Simulation summary

crystal	system	functional	remark	isotropic ²⁷Al hyperfine coupling a [MHz]	axial ²⁷Al hyperfine coupling b (A∥ = a + 2b) [MHz]
w-AlN	Zn-Zn pair (ZnAl–ZnAl), charge 0, spin 1, about Cs symmetry, nucleus: Al with 4 N at 1.87 to 1.90 Å, 1.87 Å from the atom with the most spin, mean of 2 alike	HSE06	sensitive to the k-mesh; the isotropic part lacks core polarization	-13.2	0.52
theta-Al$_2$O$_3$	Mg-F pair (MgAl–FO), charge -1, spin 1/2, on the O site with 3 Al at a mean 1.83 Å and the Al site with 6 O at a mean 1.93 Å, about C1 symmetry, nucleus: Al with 6 O at 1.78 to 2.04 Å, 3.23 Å from the atom with the most spin	PBEsol on HSE06 geometries	this charge is never the stable one; the isotropic part lacks core polarization	84.1	2.10